Calculated properties

organosilicate glass (SiCOH) with one methyl group to each Si (modelled as Si22C22O33H66), reaction Si-O + HCl → Si-Cl + H-O of one molecule with one Si-O bond, at one 1.63 Å bond picked as typical, with the attacked Si bonded to 3 O and 1 C, and the leaving O to 2 Si at an angle of 133° to the bond; r2SCAN+rVV10 (remark: not checked against measurements; the glass is a bond-switching model); initial-state energy (molecule next to the bond) referenced to the free gas and the bare glass -0.05 eV
organosilicate glass (SiCOH) with one methyl group to three Si (modelled as Si30C10O55H30), reaction Si-CH3 + HF → Si-F + CH4 of one molecule with one Si-CH3 bond, at one 1.83 Å bond picked for a low transition state, with the attacked Si bonded to 3 O and 1 C, and the leaving C to 3 H and 1 Si at angles of 109°, 111° and 113° to the bond; PBE0-D3(BJ) on r2SCAN+rVV10 geometries (remark: not checked against measurements; the glass is a bond-switching model); initial-state energy (molecule next to the bond) referenced to the free gas and the bare glass -0.22 eV
glassy Si₂N₂O, reaction Si-O + HBr → Si-Br + H-O of one molecule with one Si-O bond, at one 1.64 Å bond picked as typical, with the attacked Si bonded to 1 O and 3 N, and the leaving O to 2 Si at an angle of 126° to the bond; PBE0-D3(BJ) on r2SCAN+rVV10 geometries (remark: not checked against measurements; a learned potential made the glass); initial-state energy (molecule next to the bond) referenced to the free gas and the bare glass 0.13 eV
glassy Si₄O₅N₂, reaction Si-N + HF → Si-F + H-N of one molecule with one Si-N bond, at one 1.73 Å bond picked as typical, with the attacked Si bonded to 2 O and 2 N, and the leaving N to 3 Si at angles of 107° and 129° to the bond; rev-vdW-DF2 on r2SCAN+rVV10 geometries (remark: not checked against measurements; a learned potential made the glass); initial-state energy (molecule next to the bond) referenced to the free gas and the bare glass -0.35 eV
hydrogenated amorphous silicon carbonitride (SiCN:H) with 39% H (modelled as Si36N22C28H54), reaction Si-H + H2 → Si-H + H2 of one molecule with one Si-H bond, at one 1.48 Å bond picked as typical, with the attacked Si bonded to 1 H, 1 N and 2 C, and the leaving H to 1 Si; r2SCAN+rVV10 (remark: not checked against measurements; the glass is a bond-switching model); initial-state energy (molecule next to the bond) referenced to the free gas and the bare glass -0.13 eV
amorphous Hf2Si2O5N2, reaction Si-N + NH3 → Si-NH2 + H-N of one molecule with one Si-N bond, at one 1.69 Å bond picked as typical, with the attacked Si bonded to 2 O and 2 N, and the leaving N to 3 Si at angles of 120° and 151° to the bond; PBE0-D3(BJ) on r2SCAN+rVV10 geometries (remark: not checked against measurements; a learned potential made the glass; other bonds change too; the search is unsure in glasses with a metal); initial-state energy (molecule next to the bond) referenced to the free gas and the bare glass -1.64 eV
glassy InGaZnO₄, reaction Zn-O + H2O → Zn-OH + H-O of one molecule with one Zn-O bond, at one 1.97 Å bond picked for a low transition state, with the attacked Zn bonded to 4 O, and the leaving O to 2 Zn and 2 In at angles of 84°, 113° and 166° to the bond; r2SCAN+rVV10 (remark: not checked against measurements; a learned potential made the glass; other bonds change too; the search is unsure in glasses with a metal); initial-state energy (molecule next to the bond) referenced to the free gas and the bare glass -0.43 eV
hydrogenated amorphous silicon nitride (SiN:H) with 20% H (modelled as Si44N62H26), reaction Si-H + H2 → Si-H + H2 of one molecule with one Si-H bond, at one 1.49 Å bond picked for a low transition state, with the attacked Si bonded to 1 H and 3 N, and the leaving H to 1 Si; PBE0-D3(BJ) on r2SCAN+rVV10 geometries (remark: not checked against measurements; the glass is a bond-switching model); initial-state energy (molecule next to the bond) referenced to the free gas and the bare glass -0.10 eV
amorphous SiO2 of ordinary density, built by bond switching, reaction Si-O + H2O → Si-OH + H-O of one molecule with one Si-O bond, at one 1.61 Å bond picked as typical, with the attacked Si bonded to 4 O, and the leaving O to 2 Si at an angle of 166° to the bond; r2SCAN on r2SCAN+rVV10 geometries (remark: not checked against measurements; the glass is a bond-switching model); initial-state energy (molecule next to the bond) referenced to the free gas and the bare glass -0.23 eV
amorphous SiBCN containing 8 atomic percent hydrogen (modeled as Si₂₈B₂₄N₅₄C₈H₁₀), reaction Si-C + H2 → Si-H + H-C of one molecule with one Si-C bond, at one 1.9 Å bond picked as typical, with the attacked Si bonded to 2 N and 2 C, and the leaving C to 2 B and 2 Si at angles of 95°, 115° and 130° to the bond; r2SCAN+rVV10 (remark: not checked against measurements; the glass is a bond-switching model; this glass's gap and easiest reactions may be those of defects); initial-state energy (molecule next to the bond) referenced to the free gas and the bare glass 2.10 eV
bridged organosilica glass (SiCOH) with 25% CH₂ and 75% O bridges (simulated as Si₃₂C₁₆O₄₈H₃₂), reaction Si-O + NH3 → Si-NH2 + H-O of one molecule with one Si-O bond, at one 1.64 Å bond picked as typical, with the attacked Si bonded to 2 O and 2 C, and the leaving O to 2 Si at an angle of 131° to the bond; r2SCAN on r2SCAN+rVV10 geometries (remark: not checked against measurements; the glass is a bond-switching model); initial-state energy (molecule next to the bond) referenced to the free gas and the bare glass -0.07 eV
phosphosilicate glass with one P to eight Si (modelled as Si32P4O74), reaction P-O + HF → P-F + H-O of one molecule with one P-O bond, at one 1.58 Å bond picked for a low transition state, with the attacked P bonded to 4 O, and the leaving O to 1 P and 1 Si at an angle of 137° to the bond; r2SCAN on r2SCAN+rVV10 geometries (remark: not checked against measurements; the glass is a bond-switching model); initial-state energy (molecule next to the bond) referenced to the free gas and the bare glass -0.65 eV
glassy Al₂SiO₅, reaction Si-O + H2O → Si-OH + H-O of one molecule with one Si-O bond, at one 1.61 Å bond picked as typical, with the attacked Si bonded to 4 O, and the leaving O to 2 Si at an angle of 144° to the bond; rev-vdW-DF2 on r2SCAN+rVV10 geometries (remark: not checked against measurements; a learned potential made the glass; other bonds change too; the search is unsure in glasses with a metal); initial-state energy (molecule next to the bond) referenced to the free gas and the bare glass -1.28 eV
hydrogenated amorphous silicon, with 10% H (modelled as H12Si108), reaction Si-Si + HF → Si-F + H-Si of one molecule with one Si-Si bond, at one 2.45 Å bond picked for a low transition state, with the attacked Si bonded to 4 Si, and the leaving Si to 4 Si at angles of 102°, 114° and 118° to the bond; rev-vdW-DF2 on r2SCAN+rVV10 geometries (remark: not checked against measurements; a learned potential made the glass; some cells of the glass have a lower form); initial-state energy (molecule next to the bond) referenced to the free gas and the bare glass -0.20 eV
hydrogenated amorphous silicon carbide (SiC:H) with 42% H (modelled as Si40C44H60), reaction Si-Si + NH3 → Si-NH2 + H-Si of one molecule with one Si-Si bond, at one 2.21 Å bond picked as typical, with the attacked Si bonded to 1 H, 2 C and 1 Si, and the leaving Si to 3 C and 1 Si at angles of 88°, 100° and 115° to the bond; r2SCAN+rVV10 (remark: not checked against measurements; the glass is a bond-switching model); initial-state energy (molecule next to the bond) referenced to the free gas and the bare glass -0.09 eV
SiOₓ glass (x = 1.5, simulated as Si₄₄O₆₆), reaction Si-Si + NH3 → Si-NH2 + H-Si of one molecule with one Si-Si bond, at one 2.33 Å bond picked as typical, with the attacked Si bonded to 3 O and 1 Si, and the leaving Si to 1 O and 3 Si at angles of 104°, 108° and 114° to the bond; PBE0-D3(BJ) on r2SCAN+rVV10 geometries (remark: not checked against measurements; the glass is a bond-switching model; other bonds change too); initial-state energy (molecule next to the bond) referenced to the free gas and the bare glass -0.26 eV
amorphous Si3N4, reaction Si-N + NH3 → Si-NH2 + H-N of one molecule with one Si-N bond, at one 1.84 Å bond picked as typical, with the attacked Si bonded to 4 N, and the leaving N to 3 Si at angles of 102° and 118° to the bond; r2SCAN+rVV10 (remark: not checked against measurements; a learned potential made the glass; other bonds change too; the molecule is no longer intact at the start); initial-state energy (molecule next to the bond) referenced to the free gas and the bare glass 1.81 eV
amorphous SiO₂ with one OH group per six Si atoms (Si₃₆O₇₅H₆ model), reaction Si-O + HF → Si-F + H-O of one molecule with one Si-O bond, at one 1.64 Å bond picked for a low transition state, with the attacked Si bonded to 4 O, and the leaving O to 2 Si at an angle of 120° to the bond; r2SCAN on r2SCAN+rVV10 geometries (remark: not checked against measurements; the glass is a bond-switching model; counted from a lower form of the glass); initial-state energy (molecule next to the bond) referenced to the free gas and the bare glass -0.40 eV
Si₅₂N₅₆H₁₆ model of Si-rich a-SiN:H with 13% hydrogen content, reaction Si-H + HF → Si-F + H2 of one molecule with one Si-H bond, at one 1.48 Å bond picked as typical, with the attacked Si bonded to 1 H and 3 N, and the leaving H to 1 Si; r2SCAN on r2SCAN+rVV10 geometries (remark: not checked against measurements; the glass is a bond-switching model); initial-state energy (molecule next to the bond) referenced to the free gas and the bare glass -0.32 eV
organosilicate glass (SiCOH) with two methyl groups to three Si (modelled as Si27C18O45H54), reaction Si-CH3 + HCl → Si-Cl + CH4 of one molecule with one Si-CH3 bond, at one 1.85 Å bond picked for a low product, with the attacked Si bonded to 3 O and 1 C, and the leaving C to 3 H and 1 Si at angles of 111°, 111° and 111° to the bond; r2SCAN on r2SCAN+rVV10 geometries (remark: not checked against measurements; the glass is a bond-switching model); initial-state energy (molecule next to the bond) referenced to the free gas and the bare glass -0.06 eV
amorphous Ta2O5, reaction Ta-O + NH3 → Ta-NH2 + H-O of one molecule with one Ta-O bond, at one 2.02 Å bond picked as typical, with the attacked Ta bonded to 6 O, and the leaving O to 2 Ta at an angle of 167° to the bond; rev-vdW-DF2 on r2SCAN+rVV10 geometries (remark: not checked against measurements; a learned potential made the glass; other bonds change too; the search is unsure in glasses with a metal); initial-state energy (molecule next to the bond) referenced to the free gas and the bare glass -0.75 eV
borosilicate glass with four B to 15 Si (modelled as Si30B8O72), reaction B-O + HF → B-F + H-O of one molecule with one B-O bond, at one 1.38 Å bond picked for a low product, with the attacked B bonded to 3 O, and the leaving O to 2 B at an angle of 130° to the bond; r2SCAN+rVV10 (remark: not checked against measurements; the glass is a bond-switching model); initial-state energy (molecule next to the bond) referenced to the free gas and the bare glass -0.45 eV
FSG (SiOF) with 7 at.% F (modeled as Si₃₆F₈O₆₈), reaction Si-O + HCl → Si-Cl + H-O of one molecule with one Si-O bond, at one 1.63 Å bond picked for a low transition state, with the attacked Si bonded to 4 O, and the leaving O to 2 Si at an angle of 132° to the bond; rev-vdW-DF2 on r2SCAN+rVV10 geometries (remark: not checked against measurements; the glass is a bond-switching model); initial-state energy (molecule next to the bond) referenced to the free gas and the bare glass -0.44 eV
borophosphosilicate glass with three B and two P to 14 Si (modelled as Si28B6P4O75), reaction Si-O + H2 → Si-H + H-O of one molecule with one Si-O bond, at one 1.6 Å bond picked for a low transition state, with the attacked Si bonded to 4 O, and the leaving O to 2 Si at an angle of 149° to the bond; rev-vdW-DF2 on r2SCAN+rVV10 geometries (remark: not checked against measurements; the glass is a bond-switching model); initial-state energy (molecule next to the bond) referenced to the free gas and the bare glass 0.18 eV
amorphous ZrO2, reaction Zr-O + NH3 → Zr-NH2 + H-O of one molecule with one Zr-O bond, at one 2.18 Å bond picked for a low product, with the attacked Zr bonded to 6 O, and the leaving O to 4 Zr at angles of 100°, 103° and 106° to the bond; r2SCAN on r2SCAN+rVV10 geometries (remark: not checked against measurements; a learned potential made the glass; other bonds change too; the search is unsure in glasses with a metal); initial-state energy (molecule next to the bond) referenced to the free gas and the bare glass 0.23 eV
glassy LaAlO₃, reaction La-O + NH3 → La-NH2 + H-O of one molecule with one La-O bond, at one 2.37 Å bond picked for a low product, with the attacked La bonded to 6 O, and the leaving O to 4 La at angles of 96°, 115° and 138° to the bond; r2SCAN+rVV10 (remark: not checked against measurements; a learned potential made the glass; other bonds change too; the search is unsure in glasses with a metal); initial-state energy (molecule next to the bond) referenced to the free gas and the bare glass -0.92 eV
glassy La₂Si₂O₇, reaction La-O + H2O → La-OH + H-O of one molecule with one La-O bond, at one 2.43 Å bond picked as typical, with the attacked La bonded to 8 O, and the leaving O to 1 Si and 2 La at angles of 108° and 157° to the bond; r2SCAN+rVV10 (remark: not checked against measurements; a learned potential made the glass; other bonds change too; the search is unsure in glasses with a metal); initial-state energy (molecule next to the bond) referenced to the free gas and the bare glass -0.04 eV
amorphous SiOC (9 at.% C, no H, modeled as Si₄₂C₁₀O₆₄), reaction Si-O + HCl → Si-Cl + H-O of one molecule with one Si-O bond, at one 1.66 Å bond picked as typical, with the attacked Si bonded to 3 O and 1 C, and the leaving O to 2 Si at an angle of 129° to the bond; rev-vdW-DF2 on r2SCAN+rVV10 geometries (remark: not checked against measurements; the glass is a bond-switching model); initial-state energy (molecule next to the bond) referenced to the free gas and the bare glass -0.40 eV
glassy HfO₂, reaction Hf-O + H2O → Hf-OH + H-O of one molecule with one Hf-O bond, at one 1.92 Å bond picked for a low transition state and for a low product, with the attacked Hf bonded to 7 O, and the leaving O to 2 Hf at an angle of 113° to the bond; PBE0-D3(BJ) on r2SCAN+rVV10 geometries (remark: not checked against measurements; a learned potential made the glass; other bonds change too; the search is unsure in glasses with a metal); initial-state energy (molecule next to the bond) referenced to the free gas and the bare glass -1.20 eV
amorphous Al2O3, reaction Al-O + H2 → Al-H + H-O of one molecule with one Al-O bond, at one 1.78 Å bond picked as typical, with the attacked Al bonded to 5 O, and the leaving O to 3 Al at angles of 129° and 136° to the bond; rev-vdW-DF2 on r2SCAN+rVV10 geometries (remark: not checked against measurements; a learned potential made the glass; the search is unsure in glasses with a metal); initial-state energy (molecule next to the bond) referenced to the free gas and the bare glass 0.31 eV
glassy GeO₂, reaction Ge-O + HF → Ge-F + H-O of one molecule with one Ge-O bond, at one 1.76 Å bond picked as typical, with the attacked Ge bonded to O at 1.74, O at 1.76, O at 1.76 and O at 1.77 Å, and the leaving O to 2 Ge at an angle of 126° to the bond; PBE0-D3(BJ) on r2SCAN+rVV10 geometries (remark: not checked against measurements; a learned potential made the glass); initial-state energy (molecule next to the bond) referenced to the free gas and the bare glass -0.32 eV
glassy HfSiO₄, reaction Si-O + H2 → Si-H + H-O of one molecule with one Si-O bond, at one 1.65 Å bond picked as typical, with the attacked Si bonded to 4 O, and the leaving O to 1 Si and 2 Hf at angles of 95° and 127° to the bond; PBE0-D3(BJ) on r2SCAN+rVV10 geometries (remark: not checked against measurements; a learned potential made the glass; the search is unsure in glasses with a metal); initial-state energy (molecule next to the bond) referenced to the free gas and the bare glass -0.10 eV